Calculated properties

compound & space group & case & functional & remark & result \\
\hline
polar orthorhombic (Pca21) Hf0.5Zr0.5O2 with Ti on 6.25% of the cation sites & - & stress-free, one quasi-random Hf15Zr15Ti2O64 cell & HSE06 hybrid DFT & not checked against measurements & lattice parameter a 5.261 Å; unit-cell edge b 5.025 Å; cell parameter c 5.060 Å \\
a (001) superlattice of rutile TiO2 and GeO2 & - & 3 and 1 cation planes in turn, stress-free, space group Amm2, the ideal rutile cell's axes a ≤ b & DFT-LDA & not checked against measurements & lattice parameter a 4.510 Å; cell parameter along the b axis 4.510 Å; unit-cell edge length c 2.915 Å; formula unit volume V_fu 29.66 Å^3; maximum absolute deviation of the lattice angles α, β, γ from 90° 0.3 deg \\
rock salt-type AlN:Cr (25% of cations) & - & zero stress, one Al36Cr12N48 special quasirandom structure (SQS) & r2SCAN meta-GGA & not checked against measurements; an electronic state is unsure & lattice parameter a 4.077 Å \\
Ni2AuSn4 & R-3m & - & r2SCAN meta-GGA & - & a_hex 4.238 Å; c-axis length of the hexagonal unit cell 26.601 Å \\